DFT results

1. Ca2ZnO3 (C2/c): HSEsol net spin moment 0.00 μB per atom
2. orthorhombic AlLaS3 (Pnma): r2SCAN+rVV10 cell volume per atom 19.8 Å³ per atom
3. trigonal Ba3N4O9Si6 (P3): DFT-HSE06 computed band gap Eg 6.05 eV
4. monoclinic FeNb4Se20V3 (Pm): r2SCAN+rVV10 cell volume per atom 21.7 Å³ per atom
5. rhombohedral F6PdSn (R-3): DFT-r2SCAN maximum local magnetic moment 1.46 μB, spontaneous magnetization 0.00 T, energy by which FM order is favored over the best competing order -5 meV per magnetic atom
6. cubic Mg7NiO8 (Fm-3m): DFT-r2SCAN computed band gap Eg 3.03 eV
7. orthorhombic Ni7Pt3 (Pmm2), Zn interstitial: DFT-r2SCAN M_tot(host cell + one Zn atom) − M_tot(host cell) 0.19 μB
8. hexagonal CHf2Si (P63/mmc): DFT-r2SCAN crystallographic density Dx 10.67 g/cm^3, E_compound − E_competing phases 126 meV atom⁻¹, cohesion energy 7.10 eV per atom, DOS(EF) 0.34 per eV per atom
9. tetragonal AgCu2Y2 (P4/mbm), (201) surface: r2SCAN+rVV10 surface energy σ 1.30 J/m^2
10. CsCl-type AuLu: DFT-r2SCAN heat of formation -0.91 eV per atom
11. tetragonal As2Ga4GeSe (I-42m): r2SCAN+rVV10 computed band gap Eg 0.93 eV
12. monoclinic CoGe4Ni3 (P21/m), face: (2 1 0): RPBE (remark: on (210)) potential of zero charge (RPBE) 0.00 V, RPBE electric double-layer capacitance 16.1 μF/cm²